Calculated properties

1. ZrTiSi2O8 (space group Cm), Ta replacing Ti, site fraction 1/4: optB88-vdW (remark: doubtful: it includes the strain energy of another functional's geometry) energy of substitution 1.5 eV
2. In3GaSe4 (space group Cm), Ge substituting for In (site 3 of 3), 1 in 12: r²SCAN+rVV10 (remark: doubtful: it includes the strain energy of another functional's geometry) energy of substitution 1.6 eV
3. Zr2PS2 (space group R-3m), Se replacing S, site fraction 1/14: DFT-LDA (remark: doubtful: it includes the strain energy of another functional's geometry) energy of substitution 0.5 eV
4. V3RhAu (space group I4mm), Ag replacing Rh, site fraction 1/5: hybrid DFT (HSE06) energy of substitution 1.7 eV
5. A15 V3Ge, Nb replacing Ge, site fraction 1/8: r²SCAN+SOC (remark: doubtful: it includes the strain energy of another functional's geometry) energy of substitution 1.7 eV
6. MgCd5Se4Te2 (space group P3m1), Bi replacing Se (site 3 of 4), site fraction 1/12: PET-OMat-S (machine-learned potential) energy of substitution 2.2 eV
7. Ca2AuGa (space group Fm-3m), Cd replacing Ga, site fraction 1/8: DFT (PBEsol) energy of substitution 0.2 eV
8. RuCu3Al8 (space group Pm-3m), Pd substituting for Cu, 1 in 6: DFT (r2SCAN) energy of substitution -1.3 eV
9. Sc3ZnAl2 (space group P4/mmm), Li substituting for Zn, 1 in 4: DFT (r2SCAN) energy of substitution 0.8 eV
10. MgZnGaAl2 (space group I4mm), Hg replacing Al, site fraction 1/10: DFT (PBEsol) energy of substitution 0.2 eV
11. AlB2-type MgB2 (space group P6/mmm), Y substituting for Mg, 1 in 8: DFT (r2SCAN) energy of substitution -1.3 eV
12. BiSb3Se6 (space group P2_1/m), Cl replacing Se (site 4 of 6), site fraction 1/24: PET-OMAD-S (machine-learned potential) energy of substitution -0.6 eV
13. V6RhPt (space group Pm-3), Co replacing Rh, site fraction 1/4: DFT (r2SCAN) energy of substitution 0.9 eV
14. TiTaMo2 (space group P4/mmm), vanadium replacing Ta, site fraction 1/8: DFT (r2SCAN) energy of substitution 0.2 eV
15. Al4P3As (space group P-4m2), Si replacing Al (next to 4 P), site fraction 1/16: MACE-MPA-0 (machine-learned potential) energy of substitution 1.3 eV
16. α-TeO2 (space group P41212), W substituting for Te, 1 in 8: DFT-LDA (remark: doubtful: it includes the strain energy of another functional's geometry) energy of substitution -0.7 eV
17. GaSiTe4 (space group I-4), Ge replacing Ga, site fraction 1/8: PET-OMAD-S (machine-learned potential) energy of substitution 0.4 eV
18. Pb8Se5Te3 (space group C2/m), S replacing Te (site 1 of 2), site fraction 1/9: DFT (r2SCAN) energy of substitution -0.2 eV
19. Y4As3Te (space group Pmmm), P replacing Te, site fraction 1/4: hybrid DFT (HSE06) (remark: doubtful) energy of substitution -0.7 eV
20. MgZrRhIn (space group F-43m), Hf replacing Zr, site fraction 1/16: SOGGA (remark: doubtful: it includes the strain energy of another functional's geometry) energy of substitution 0.2 eV
21. Ni2Ge (space group P6_3/mmc), Co replacing Ni (14-fold site), site fraction 1/24: MACE-MPA-0 (machine-learned potential) energy of substitution 0.3 eV
22. Cs2RbInI4 (space group P2/m), S substituting for I (next to 3 Cs, 1 In and 2 Rb), 1 in 16: DFT (PBEsol) energy of substitution 1.7 eV
23. TaB2 (space group P-3m1), Lu replacing Ta, site fraction 1/18: DFT (PBEsol) (remark: doubtful) energy of substitution -1.1 eV
24. ZrTe (space group P-6m2), Mn substituting for Zr, 1 in 18: DFT (PBEsol) energy of substitution 2.8 eV
25. Hf2Si (space group I4/mcm), Pd replacing Si, site fraction 1/8: DFT (PBEsol) energy of substitution 1.6 eV
26. tetragonal zircon BiVO4 (space group I41/amd), Br substituting for O, 1 in 24: hybrid DFT (HSE06) energy of substitution 2.9 eV
27. CoNi3Al4 (space group P4/mmm), Au replacing Co, site fraction 1/8: r²SCAN+rVV10 energy of substitution 1.0 eV
28. Mg2TiIr5B2 (space group P4/mbm), Pt replacing Ir (4-fold site), site fraction 1/20: DFT (r2SCAN) (remark: doubtful) energy of substitution 0.2 eV
29. TaVPd6 (space group P4/mmm), Zr substituting for Ta, 1 in 4: DFT (r2SCAN) energy of substitution -1.5 eV
30. Mn3GeC (space group I4/mcm), O replacing C, site fraction 1/8: hybrid DFT (HSE06) (remark: doubtful: it includes the strain energy of another functional's geometry) energy of substitution -1.3 eV
31. CaCoSi (space group P4/nmm), Au replacing Co, site fraction 1/8: hybrid DFT (HSE06) energy of substitution 0.4 eV
32. VW2B2 (space group P4/mbm), Sn substituting for V, 1 in 6: r²SCAN+SOC energy of substitution 4.7 eV